Computed values

formula, symmetry, case, functional, result
BeP2, "P21/c, monoclinic", +0.5% biaxial strain in the (010) plane, DFT-r2SCAN, harmonic mean of the directional hole effective masses 0.432 m_e; E_strain 0.469 meV per atom; average in-plane stress (tensile positive) 0.993 GPa
RbCaSbBr6, P-31c, -, AM05, ΔHf -1.55 eV atom⁻¹
V, "Pm-3n, cubic", -, MS2, N(E) within ~0.2 eV of EF 1.249 states/eV per atom
Ti3NbCN2, "Imm2, orthorhombic", on the lattice of Hf3NbCN2, MS-B86bl, N(E) within ~0.2 eV of EF 0.591 states/eV per atom
UMo4C4, "I4/m, tetragonal", -, DFT-HSE06, mean atomic volume 11.8 Å^3/atom
TiV2C2, "Immm, orthorhombic", -, WC, N(E) within ~0.2 eV of EF 0.403 states/eV per atom
TaMo3O8, "R-3, rhombohedral", -, DFT-r2SCAN, magnetic moment per atom 0.58 μ_B/atom
Li3NpO4, "Fmmm, orthorhombic", -, HISS, highest spin moment of any atom 1.759 μB
ordered In0.5Al0.5S, "C2/m, monoclinic", -, rev-vdW-DF2, ΔHf -0.91 eV atom⁻¹
La2AgAuO4, "P-1, triclinic", -, DFT-r2SCAN, conduction-band effective mass 0.62 m_e
ZnGa2SnN4, "Pm, monoclinic", -, PET-MAD-S 1.6 (machine-learned potential), bulk modulus B0 165 GPa
Lu4Te3S4, "C2/m, monoclinic", -, DFT-HSE06, ΔHf -1.82 eV atom⁻¹